First-principles data

Compound	Symmetry	Case	Theory	Result
CuAu-ordered CuGaSe2	-	-	DFT-PBEsol	Voigt–Reuss–Hill shear modulus 29.38 GPa; modulus of elasticity (Hill average) 77.36 GPa; single-crystal elastic constant C11 114.8 GPa; single-crystal elastic constant C12 37.30 GPa; single-crystal elastic constant C13 58.34 GPa; single-crystal elastic constant C33 94.31 GPa
Hf2NbCN2	I4/mmm, no. 139	-	DFT (r2SCAN)	ρph(300 K) in the ab plane 17.34 uOhm cm; ρph(300 K) along c 74.86 uOhm cm; λ 0.778; electron mean free path (EMFP) at 300 K 4.092 nm
ordered Hf1.5Ti0.5Pd	P4mm, no. 99	-2.4% biaxial strain parallel to (001)	DFT-PBEsol	lowest zone-center optical phonon frequency (negative if imaginary) 65.80 cm-1
La3RhZn2	P4/mmm	-	PET-MAD-S 1.6 (machine-learned potential)	highest Gamma-point phonon wavenumber of the calculated cell 127.3 cm-1